{"formula": "gaseous PO2F", "case": "name: fluorodioxophosphorus", "xc": "binary-encounter-Bethe (BEB) theory on Hartree-Fock orbitals with an ωB97M-V threshold", "remark": "not checked against measurements", "σ_max (total electron-impact ionization) [Å²]": 5.71, "electron energy at which the ionization cross section peaks [eV]": 104}
{"formula": "gaseous GaH3(CO)", "case": "name: carbonyltrihydridogallium", "xc": "binary-encounter-Bethe (BEB) theory on Hartree-Fock orbitals with an ωB97M-V threshold", "remark": "not checked against measurements", "σ_max (total electron-impact ionization) [Å²]": 6.86, "electron energy at which the ionization cross section peaks [eV]": 78}
{"formula": "gaseous InMe2F", "case": "name: fluorodimethylindium", "xc": "binary-encounter-Bethe (BEB) theory on Hartree-Fock orbitals with an ωB97M-V threshold", "remark": "not checked against measurements", "σ_max (total electron-impact ionization) [Å²]": 10.4, "electron energy at which the ionization cross section peaks [eV]": 86}
{"formula": "gaseous BClI2", "case": "name: chlorodiiodoborane", "xc": "binary-encounter-Bethe (BEB) theory on Hartree-Fock orbitals with an ωB97M-V threshold", "remark": "not checked against measurements", "σ_max (total electron-impact ionization) [Å²]": 14.6, "electron energy at which the ionization cross section peaks [eV]": 59}
{"formula": "gaseous MoO2Cl2(OMe2)", "case": "name: dichloro(dimethyl ether)dioxomolybdenum", "xc": "binary-encounter-Bethe (BEB) theory on Hartree-Fock orbitals with an ωB97M-V threshold", "remark": "not checked against measurements; Hartree-Fock's electronic state may differ from DFT's", "σ_max (total electron-impact ionization) [Å²]": 18.4, "electron energy at which the ionization cross section peaks [eV]": 85}
{"formula": "gaseous Ti(NMe2)4", "case": "name: tetrakis(dimethylamido)titanium (TDMAT)", "xc": "binary-encounter-Bethe (BEB) theory on Hartree-Fock orbitals with an ωB97M-V threshold", "remark": "not checked against measurements; Hartree-Fock's electronic state may differ from DFT's", "σ_max (total electron-impact ionization) [Å²]": 35.1, "electron energy at which the ionization cross section peaks [eV]": 76}
{"formula": "gaseous AlHBr", "case": "name: bromohydridoaluminium", "xc": "binary-encounter-Bethe (BEB) theory on Hartree-Fock orbitals with an ωB97M-V threshold", "remark": "not checked against measurements", "σ_max (total electron-impact ionization) [Å²]": 8.03, "electron energy at which the ionization cross section peaks [eV]": 54}
{"formula": "gaseous TaO(OH)", "case": "name: hydroxooxotantalum", "xc": "binary-encounter-Bethe (BEB) theory on Hartree-Fock orbitals with an ωB97M-V threshold", "remark": "not checked against measurements; Hartree-Fock's electronic state may differ from DFT's; spin-contaminated", "σ_max (total electron-impact ionization) [Å²]": 7.95, "electron energy at which the ionization cross section peaks [eV]": 77}
{"formula": "gaseous Fe(CO)2", "case": "name: dicarbonyliron", "xc": "binary-encounter-Bethe (BEB) theory on Hartree-Fock orbitals with an ωB97M-V threshold", "remark": "not checked against measurements; Hartree-Fock's electronic state may differ from DFT's", "σ_max (total electron-impact ionization) [Å²]": 8.63, "electron energy at which the ionization cross section peaks [eV]": 92}
{"formula": "gaseous Al(NH2)2", "case": "name: diamidoaluminium", "xc": "binary-encounter-Bethe (BEB) theory on Hartree-Fock orbitals with an ωB97M-V threshold", "remark": "not checked against measurements", "σ_max (total electron-impact ionization) [Å²]": 8.40, "electron energy at which the ionization cross section peaks [eV]": 68}
{"formula": "gaseous Ta(NtBu)Br", "case": "name: bromo(tert-butylimido)tantalum", "xc": "binary-encounter-Bethe (BEB) theory on Hartree-Fock orbitals with an ωB97M-V threshold", "remark": "not checked against measurements; Hartree-Fock's electronic state may differ from DFT's; a ground state's spin is unsure; spin-contaminated", "σ_max (total electron-impact ionization) [Å²]": 21.7, "electron energy at which the ionization cross section peaks [eV]": 69}
{"formula": "gaseous GeH2(NHMe2)", "case": "name: (dimethylamine)dihydridogermanium", "xc": "binary-encounter-Bethe (BEB) theory on Hartree-Fock orbitals with an ωB97M-V threshold", "remark": "not checked against measurements", "σ_max (total electron-impact ionization) [Å²]": 12.8, "electron energy at which the ionization cross section peaks [eV]": 64}
{"formula": "gaseous InMe3(py)", "case": "name: trimethyl(pyridine)indium", "xc": "binary-encounter-Bethe (BEB) theory on Hartree-Fock orbitals with an ωB97M-V threshold", "remark": "not checked against measurements", "σ_max (total electron-impact ionization) [Å²]": 25.2, "electron energy at which the ionization cross section peaks [eV]": 75}
{"formula": "gaseous PbBr", "case": "name: lead monobromide", "xc": "binary-encounter-Bethe (BEB) theory on Hartree-Fock orbitals with an ωB97M-V threshold", "remark": "not checked against measurements; too low, as an outer core shell is left out", "σ_max (total electron-impact ionization) [Å²]": 9.07, "electron energy at which the ionization cross section peaks [eV]": 50}
{"formula": "gaseous Si(NMe2)2(OEt)", "case": "name: bis(dimethylamido)(ethoxo)silicon", "xc": "binary-encounter-Bethe (BEB) theory on Hartree-Fock orbitals with an ωB97M-V threshold", "remark": "not checked against measurements", "σ_max (total electron-impact ionization) [Å²]": 25.0, "electron energy at which the ionization cross section peaks [eV]": 77}
{"formula": "gaseous SiFBrI2", "case": "name: bromofluorodiiodosilane", "xc": "binary-encounter-Bethe (BEB) theory on Hartree-Fock orbitals with an ωB97M-V threshold", "remark": "not checked against measurements", "σ_max (total electron-impact ionization) [Å²]": 16.6, "electron energy at which the ionization cross section peaks [eV]": 62}
{"formula": "gaseous Ni(CO)2(NMe3)", "case": "name: dicarbonyl(trimethylamine)nickel", "xc": "binary-encounter-Bethe (BEB) theory on Hartree-Fock orbitals with an ωB97M-V threshold", "remark": "not checked against measurements; its ionization threshold is unsure; Hartree-Fock's electronic state may differ from DFT's", "σ_max (total electron-impact ionization) [Å²]": 18.2, "electron energy at which the ionization cross section peaks [eV]": 94}
{"formula": "gaseous TaHF", "case": "name: fluorohydridotantalum", "xc": "binary-encounter-Bethe (BEB) theory on Hartree-Fock orbitals with an ωB97M-V threshold", "remark": "not checked against measurements; Hartree-Fock's electronic state may differ from DFT's; a ground state's spin is unsure", "σ_max (total electron-impact ionization) [Å²]": 6.66, "electron energy at which the ionization cross section peaks [eV]": 70}
{"formula": "gaseous MoO2(OMe)", "case": "name: methoxodioxomolybdenum", "xc": "binary-encounter-Bethe (BEB) theory on Hartree-Fock orbitals with an ωB97M-V threshold", "remark": "not checked against measurements; Hartree-Fock's electronic state may differ from DFT's", "σ_max (total electron-impact ionization) [Å²]": 10.4, "electron energy at which the ionization cross section peaks [eV]": 93}
{"formula": "gaseous Ni(NMe2)", "case": "name: (dimethylamido)nickel", "xc": "binary-encounter-Bethe (BEB) theory on Hartree-Fock orbitals with an ωB97M-V threshold", "remark": "not checked against measurements; its ionization threshold is unsure; Hartree-Fock's electronic state may differ from DFT's", "σ_max (total electron-impact ionization) [Å²]": 11.1, "electron energy at which the ionization cross section peaks [eV]": 75}
{"formula": "gaseous Ti(NH2)4", "case": "name: tetraamidotitanium", "xc": "binary-encounter-Bethe (BEB) theory on Hartree-Fock orbitals with an ωB97M-V threshold", "remark": "not checked against measurements; Hartree-Fock's electronic state may differ from DFT's", "σ_max (total electron-impact ionization) [Å²]": 14.4, "electron energy at which the ionization cross section peaks [eV]": 78}
{"formula": "gaseous SiMe3Cl", "case": "name: chlorotrimethylsilane", "xc": "binary-encounter-Bethe (BEB) theory on Hartree-Fock orbitals with an ωB97M-V threshold", "remark": "not checked against measurements", "σ_max (total electron-impact ionization) [Å²]": 15.0, "electron energy at which the ionization cross section peaks [eV]": 70}
{"formula": "gaseous Al(tBu)3", "case": "name: tris(tert-butyl)aluminium", "xc": "binary-encounter-Bethe (BEB) theory on Hartree-Fock orbitals with an ωB97M-V threshold", "remark": "not checked against measurements", "σ_max (total electron-impact ionization) [Å²]": 35.6, "electron energy at which the ionization cross section peaks [eV]": 72}
{"formula": "gaseous PtO(OH)", "case": "name: hydroxooxoplatinum", "xc": "binary-encounter-Bethe (BEB) theory on Hartree-Fock orbitals with an ωB97M-V threshold", "remark": "not checked against measurements; its ionization threshold is unsure; Hartree-Fock's electronic state may differ from DFT's", "σ_max (total electron-impact ionization) [Å²]": 8.11, "electron energy at which the ionization cross section peaks [eV]": 92}